crystal; symmetry; system; method; remark; result
H-containing amorphous SiOCN (11 at.% H, simulated as Si40O40N18C10H14); -; reaction Si-N + HBr → Si-Br + H-N of one molecule with one Si-N bond, at one 1.78 Å bond picked as typical, with the attacked Si bonded to 1 O, 2 N and 1 C, and the leaving N to 3 Si at angles of 109° and 126° to the bond, with the molecule beside it, before it reacts; r2SCAN+rVV10; the glass is a bond-switching model; "QTAIM charge of the attacked Si center 3.05 e; Bader charge on the leaving N atom -2.29 e; net atomic charge of the molecule's Br from Bader analysis -0.39 e; Bader charge q(H) of the transferred atom 0.30 e"
β-phase ZrF4(-111); -; reaction ZrH* + F* + H2(g) → ZrH2* + HF(g) at a top Zr atom (originally bonded to 6 F), periodic surface cell, 1.80 nm² in area; ωB97M-V//r2SCAN+rVV10; not checked against measurements; reaction energy ΔE for taking up the ligand 2.14 eV
gaseous Mg(NCO)2; -; name: bis(isocyanato)magnesium; binary-encounter-Bethe (BEB) theory on G0W0 levels//ωB97X-D3(BJ); not checked against measurements; electron kinetic energy at the ionisation cross-section peak (E_peak) 85 eV
amorphous phase of In-Ga-Zn-O with 2:1:2 cation stoichiometry; -; "O atom (bonded to 1 In, 2 Ga and 1 Zn; 2.92 Å from the defect) at an O vacancy holding one H (charge +1; as H on metal; the missing O was bonded to 1 In, 1 Ga and 1 Zn; nearest metals Ga at 1.7 Å, In at 2.3 Å, Zn at 2.4 Å, In at 3.3 Å and Zn at 3.3 Å)"; LAK on r2SCAN geometries; "such values missed their lab check; a learned potential made the glass"; C_Q(¹⁷O) 1.16 MHz
Al(CH2CHCH2)I2(ads) → AlI2(ads) + CH2CHCH2(ads) on NiAl(100) with Al termination; -; -; rev-vdW-DF2; this method missed its lab check; "activation energy from the adsorbed reactant 0.41 eV; transition-state energy referenced to the vapor-phase reactant -3.35 eV"
H_i near the interfaces of the Hf0.5Zr0.5O2/SiO2/Si(001) stack; -; 2.3 Å into the amorphous Hf0.5Zr0.5O2 from interface 2, the first interface of SiO2 with Hf0.5Zr0.5O2, bonded to 1 O at charge +1, bonded to 2 Hf at charge -1, Fermi level at the VBM of Si, against H2 molecules; HSE06; "one site in one model; includes a wider rearrangement of the stack; the H stays a proton, with its electrons on the stack's own atoms; not checked against measurements"; formation energy of the defect with charge q = 0 0.67 eV
amorphous InZnO_x (In/Zn = 1/5); -; "Zn atom (bonded to 5 O; to 4 O without the defect; 2.64 Å from the defect) at interstitial H (charge -1; as a hydroxyl; nearest metals Zn at 2.5 Å, Zn at 2.6 Å, Zn at 2.6 Å, Zn at 2.7 Å and In at 2.7 Å)"; r2SCAN; "such values missed their lab check; a learned potential made the glass; it may ionize in a larger cell; metals trap two of the electrons, and in HSE06 such forms are almost never as stable as charge +1; includes a lasting rearrangement of the glass"; "⁶⁷Zn quadrupolar coupling constant C_Q 14.1 MHz; electric field gradient asymmetry parameter 0.69"
TaN; P-6m2, hexagonal; Be diffusing by the vacancy mechanism, at a N lattice site with a paired N vacancy, rich limits bounded by the pure elements or by spontaneously forming vacancies, no competing compounds included; RPBE on r2SCAN geometries; "the same calculation in r2SCAN missed its lab check; may not be converged with the cell's size; diffusion in real samples may be far faster"; "E_a for diffusion, equilibrium c_v, Ta-rich 4.96 eV; E_a for diffusion, equilibrium c_v, N-rich 6.85 eV"
attack of HF2⁻ on SiF3-C(SiH3)3 (a cluster representing SiC or SiCO) with Si–C cleavage in water; -; associative pathway, 3 additional explicit waters, etchant concentration 1 mol/L; ωB97M-V/C-PCM//B3LYP-D4; "this method missed its lab check; the change with temperature is unreliable; rough, as its top isn't a saddle"; base-10 logarithm of the per-bond Eyring rate in s⁻¹ at 80 °C and an etchant concentration of 1 mol L⁻¹ -2.9
heavily arsenic-doped GaN (P63mc, 2.78% of the nitrogen replaced, 1.2×10²¹ dopant atoms/cm³); -; periodically doped with neutral impurities, r2SCAN cell parameters from before doping, excluding SOC; LAK on r2SCAN geometries; "not checked against measurements; the valence band edge is ill-defined"; "valence band edge shift due to doping (lowest split component) -0.192 eV; VBM spectral weight (lowest split component) 60 %; doping-induced shift of the second-lowest sublevel of the split valence band edge 0.538 eV; Bloch spectral weight of the second level of the split VBM in order of increasing energy 35 %"
intergranular Ag in hcp Ru (Σ7 (0001) twist boundary); -; substitutional solute on the Ru site, 0.75 atoms nm⁻²; LAK + Landauer transport; "the same calculation in r2SCAN missed its lab check on pure metals' clean boundaries; may not be converged"; "excess specific resistance relative to the clean boundary 0.006 fΩ m²; Sharvin-corrected specific resistance 0.639 fΩ m²; electron reflection coefficient R (mean) 52.0 %; areal Landauer conductance 0.8134 ×10¹⁵ S/m²"
interstitial O atom close to the interface between SiO2 and 4H-SiC(1-100); -; depth 0.1 Å in amorphous SiO2 measured from interface 2, bonds to 1 C and 2 Si in the +2 charge state and to 2 Si in the -2 state; HSE06; "one site in one model; this method missed its lab check"; "Franck–Condon level for +2 → +1 above the valence band top of 4H-SiC 1.32 eV; lattice relaxation energy following the vertical +2 → +1 transition 1.05 eV; offset ΔQ of the potential energy minima in the configuration coordinate diagram, +2/+1 1.7 amu^½ Å"
α-Al2O3; R-3c; Sc on Al's site, charge +1, spin 1/2, about C1 symmetry, nucleus: Sc with 6 O at 1.98 to 2.12 Å, part of the defect, 4.29 Å from the atom with the most spin; r2SCAN on HSE06 geometries; not checked against measurements; nuclear quadrupole coupling constant of ⁴⁵Sc -18.7 MHz
IrSi; Pnma; MnP-type structure, axes b < a < c, in tension along [010], other stresses relaxed; r2SCAN; past the first instability in r2SCAN; "transverse strain perpendicular to the loading direction and to [100] at 17.5% tensile strain -8.1 %; transverse strain perpendicular to the loading direction and to [100] at 20% tensile strain -9.2 %; transverse strain perpendicular to the loading direction and to [100] at 22.5% tensile strain -10.6 %; transverse strain perpendicular to the loading direction and to [100] at 25% tensile strain -12.5 %; transverse strain perpendicular to the loading direction and to [100] at 26.1% tensile strain -13.5 %; transverse strain perpendicular to the loading direction and to [100] at 27.5% tensile strain -14.8 %"
MoN; Pnma; V migration by the vacancy mechanism, on Mo's site, paired with a vacancy of Mo, axes b < c < a; optB86b-vdW on r2SCAN geometries; "the same calculation in r2SCAN missed its lab check; the perfect host can distort, which makes this less sure"; activation energy of diffusion at a fixed vacancy concentration 2.55 eV
H2_ads + F_ads -> HF_ads + H_ads on HfN(100) (mixed Hf/N-terminated); -; -; harmonic transition-state theory on RPBE//rev-vdW-DF2; "freeing the products takes more than this barrier; only an estimate, as no saddle converged; a reactant or product has no intact minimum"; "log10 k_fwd (s⁻¹ per site, unit coverages) at 200 °C -4.3; log10 k_fwd (s⁻¹ per site, unit coverages) at 300 °C -1.6; log10 k_fwd (s⁻¹ per site, unit coverages) at 400 °C 0.3"
wurtzite ZnO; P63mc; Cu on Zn's site next to Na on Zn's site, charge -1, spin 1/2, about Cs symmetry, nucleus: Zn with 4 O at 1.95 to 1.98 Å, 3.25 Å from the atom with the most spin, mean of 2 alike; r2SCAN on HSE06 geometries; the isotropic part lacks core polarization; "⁶⁷Zn Fermi contact parameter a -2.13 MHz; axial component (A∥ − A_iso)/2 of the ⁶⁷Zn hyperfine tensor 0.11 MHz"
diamond cubic Si; Fd-3m, cubic; complex of Cr in an interstitial position and a Zn substitutional (Cr_i–Zn_Si), charge +1, spin 3/2, about C3v symmetry, nucleus: Zn with 4 Si at 2.28 to 2.55 Å and 1 Cr at 2.45 Å, part of the defect, 2.45 Å from the atom with the most spin; r2SCAN on HSE06 geometries; "may be spin-contaminated; rough, as it's sensitive to the k-mesh; the isotropic part lacks core polarization"; "⁶⁷Zn Fermi contact parameter a 2.22 MHz; axial component (A∥ − A_iso)/2 of the ⁶⁷Zn hyperfine tensor 1.74 MHz"
bare (111)-oriented Rh; -; "band of the C-C stretch of CH bonded to two C and Ru (the lower in wavenumber of 2 such; one mode per cell) at the reacting site after the step RuCp2 → Ru(C5H5)* + C5H5*, computational cell 1.0 nm² in area"; PBEsol; "such values missed their lab check in r2SCAN+rVV10; the product may have lower forms"; harmonic frequency 1114 cm-1
gaseous CoCl(CO); -; name: carbonylchlorocobalt; binary-encounter-Bethe (BEB) theory on G0W0 levels//ωB97X-D3(BJ); not checked against measurements; "peak electron-impact total ionization cross section (TICS) 9.98 Å²; electron kinetic energy at the ionisation cross-section peak (E_peak) 94 eV"
reduced-density amorphous SiO2; -; reaction Si-O + H2 → Si-H + H-O of one molecule with one Si-O bond, for cleavage of one 1.63 Å bond selected for a low transition-state energy, where the attacked Si has 4 O neighbors and the departing O has 2 Si neighbors, with an Si–O–Si angle of 125°; r2SCAN on r2SCAN+rVV10 geometries; "not checked against measurements; the glass is a bond-switching model"; reactant complex energy with respect to the isolated molecule and the empty glass -0.03 eV
amorphous InGaO_x (In/Ga = 2/1); -; In atom (bonded to 4 O at 2.04 to 2.08 Å), no defects, quench #7; LAK on r2SCAN geometries; "such values missed their lab check, which had only other elements; a learned potential made the glass"; C_Q(¹¹⁵In) -149 MHz
wurtzite GaN; -; complex of substitutional B on the Ga site and substitutional As on the N site (B_Ga–As_N), total magnetization (μB): 1 for q = +1, 0 for q = 0; HSE06; "from an extrapolated curve; such barriers missed their lab check, and real ones can be far lower"; ΔE_b for hole capture, q = 0 (classical, from potential energy curves along the configuration coordinate) 0.01 eV
[Co(H3SiO4)2(H2O)4]⁺ dissolved in water; -; "octahedral, singlet, ligand bound by 2 O, protonated at O ×6; ligand, in any protonation state: silicate"; ωB97M-V/SMD//B3LYP-D4 with no outer waters; -; "highest occupied orbital eigenvalue ε_H -10.760 eV; LUMO eigenvalue (state may have diffuse character) -0.469 eV; continuum solvation energy -390.2 kJ mol⁻¹; dipole moment relative to the centre of mass 14.61 D"